Computed values

crystal & symmetry & system & theory & remark & result \\
\hline
zinc-blende boron nitride & - & interstitial H atom complexed with a Be atom occupying a B lattice site, charge -1, spin 1/2, about C3v symmetry, nucleus: N with 4 B at 1.55 to 1.59 Å, 1.89 Å from the atom with the most spin, mean of 3 alike & r2SCAN on HSE06 geometries & this charge is never the stable one & e²Qq/h (¹⁴N) 0.11 MHz; spin-up minus spin-down electron count in the atom's Voronoi cell 0.039 electrons \\
w-aluminium nitride & - & Zr atom occupying an Al lattice site complexed with a Ga atom occupying an Al lattice site, charge 0, spin 1/2, about Cs symmetry, nucleus: N with 3 Al at 1.85 to 1.87 Å and 1 Zr at 2.14 Å, 2.14 Å from the atom with the most spin & r2SCAN on HSE06 geometries & the sign means little, as η is near 1 & e²Qq/h (¹⁴N) 0.56 MHz \\
wurtzite gallium mononitride & - & Mg atom occupying a Ga lattice site complexed with a Ca atom occupying a Ga lattice site, charge -1, spin 1/2, about Cs symmetry, nucleus: N with 2 Ga at 1.93 Å, 1 Mg at 2.09 Å and 1 Ca at 2.23 Å, with the most spin & r2SCAN on HSE06 geometries & - & e²Qq/h (¹⁴N) 4.16 MHz; spin-up minus spin-down electron count in the atom's Voronoi cell 0.736 electrons \\
HfZrO4 (hafnium zirconate) & Pc & N atom occupying an O lattice site complexed with a F atom occupying an O lattice site, polar orthorhombic phase, Hf and Zr in alternate (001) planes, charge +1, spin 1/2, on the O site with 1 Hf and 2 Zr at a mean 2.11 Å and the O site with 2 Hf and 1 Zr at a mean 2.11 Å, about C1 symmetry, nucleus: N with 2 Hf at 2.11 to 2.17 Å and 1 Zr at 2.22 Å, part of the defect and with the most spin & r2SCAN on HSE06 geometries & this charge is never the stable one & e²Qq/h (¹⁴N) 5.76 MHz; spin-up minus spin-down electron count in the atom's Voronoi cell 0.827 electrons \\